GAM gives the (10-10) surface of HfNi3Ge2 in P63/mmc (3.5 Å film) (remark: doubtful: it includes the strain energy of another functional's geometry) an E$_{surf}$ of 1.89 J/m². HISS gives Sr$_{2}$Au$_{3}$Ga$_{6}$ (10-10) in P-62m, #189 (film 6.8 angstroms in thickness) (remark: doubtful: it includes the strain energy of another functional's geometry) an E$_{surf}$ of 0.89 J/m².